crystal  symmetry  method  result
chalcopyrite AgGaSe₂  I4̄2d  G₀W₀@r2SCAN, with spin-orbit coupling where it matters, at 300 K  density-of-states mass of the electrons by G0W0 0.12 mₑ
Mg₃HgTe₄  I4̄2m  r2SCAN+rVV10  net moment 0.0 μB per atom